First-principles data

Q: What does PBEsol give for WMoO6 (Pmm2) (+1.12% shear strain between [010] and [100])?
A: The mean nearest-neighbour (NN) spacing is 1.820 Å, the minimum first-shell coordination distance d_min of O is 1.721 Å and the longest center-to-vertex distance in the O coordination polyhedron is 1.900 Å.

Task: estimate the PBE result for beta-trisilicon tetranitride (P6_3/m) ([1-100]–[11-20] shear strain: +4.5%).
Answer: mean nearest-neighbour (NN) spacing 1.742 Å, minimum first-shell coordination distance d_min of N 1.736 Å and longest center-to-vertex distance in the N coordination polyhedron 1.757 Å

Q: What does PBEsol give for tetragonal In2GaAlN4 (I-4) ([100]–[001] shear strain: +3%)?
A: The mean nearest-neighbour (NN) spacing is 1.967 Å, the minimum first-shell coordination distance d_min of N is 1.890 Å and the longest center-to-vertex distance in the N coordination polyhedron is 2.164 Å.

Q: What does PBEsol give for trigonal PtFe5 (P-3m1) (at the lattice parameters of PtCu5)?
A: The mean nearest-neighbour (NN) spacing is 2.517 Å and the average Fe-site bond length (12 nearest neighbors) is 2.573 Å.

Q: What does LDA give for a two-dimensional (2D) nanosheet of TiSSe?
A: The mean nearest-neighbour (NN) spacing is 2.422 Å, the thickness between the outermost atoms is 2.963 Å, the length of lattice vector a is 3.375 Å and the average Ti-site bond length (6 nearest neighbors) is 2.450 Å.

Q: What does r²SCAN give for SnSi3Ge4 (Cm) (+1.5% biaxial strain in the (100) plane, other dimensions held)?
A: The mean nearest-neighbour (NN) spacing is 2.451 Å, the minimum first-shell coordination distance d_min of Ge is 2.420 Å and the longest center-to-vertex distance in the Ge coordination polyhedron is 2.610 Å.

Task: estimate the PBEsol result for Hf3ZrC4 (Pm-3m) (on the lattice of Hf3TaC4).
Answer: mean nearest-neighbour (NN) spacing 2.279 Å and average Zr-site bond length (6 nearest neighbors) 2.279 Å

Task: estimate the PBE result for orthorhombic Ca2Ru2N3F3 (Fmm2) (at the lattice parameters of Sr2Ru2N3F3).
Answer: mean nearest-neighbour (NN) spacing 2.028 Å and average Ca-site bond length (2 nearest neighbors) 2.282 Å

Task: estimate the PBE+D3(BJ) result for trigonal TiSn2S4Se2 (P-3m1) ((0001)-plane biaxial strain: +1.6%, cell clamped out of plane).
Answer: mean nearest-neighbour (NN) spacing 2.581 Å, minimum first-shell coordination distance d_min of Sn 2.595 Å and longest center-to-vertex distance in the Sn coordination polyhedron 2.691 Å

Q: What does PBE+D3(BJ) give for In4TeSe2S (P3m1) (-3.6% uniaxial strain along [1-100], other dimensions held)?
A: The mean nearest-neighbour (NN) spacing is 2.655 Å, the minimum first-shell coordination distance d_min of S is 2.553 Å and the longest center-to-vertex distance in the S coordination polyhedron is 2.573 Å.

Task: estimate the r2SCAN+D3(BJ) result for trigonal Pt3TeSe5 (P3m1) ((0001)-plane biaxial strain: +2.4%, cell clamped out of plane).
Answer: mean nearest-neighbour (NN) spacing 2.570 Å, minimum first-shell coordination distance d_min of Pt 2.554 Å and longest center-to-vertex distance in the Pt coordination polyhedron 2.639 Å

Q: What does PBE give for Ti2NTe (Pmm2) (on the lattice of Hf2NTe)?
A: The mean nearest-neighbour (NN) spacing is 2.430 Å and the d_avg (Ti site to first-shell neighbours) is 2.361 Å.

Q: What does PBEsol give for Nb2Zr2C3N (R-3m) (on the lattice of Hf2Zr2C3N)?
A: The mean nearest-neighbour (NN) spacing is 2.287 Å and the average Nb-site bond length (6 nearest neighbors) is 2.265 Å.

Task: estimate the PBEsol result for a two-dimensional (2D) nanosheet of aluminum oxide chloride (AlOCl).
Answer: mean nearest-neighbour (NN) spacing 2.019 Å, thickness between the outermost atoms 5.013 Å, length of lattice vector a 3.144 Å, b 3.653 Å and average Al-site bond length (4 nearest neighbors) 1.933 Å

Q: What does PBE give for Cs2SnI6 (Fm-3m) (-2.25% uniaxial strain along [111], other dimensions held)?
A: The mean nearest-neighbour (NN) spacing is 3.192 Å, the minimum first-shell coordination distance d_min of I is 2.907 Å and the longest center-to-vertex distance in the I coordination polyhedron is 2.907 Å.

Q: What does r²SCAN give for a sheet of WReS3Te?
A: The mean nearest-neighbour (NN) spacing is 2.437 Å, the thickness between the outermost atoms is 3.428 Å, the length of lattice vector a is 3.381 Å, the b is 5.554 Å and the average Re-site bond length (6 nearest neighbors) is 2.449 Å.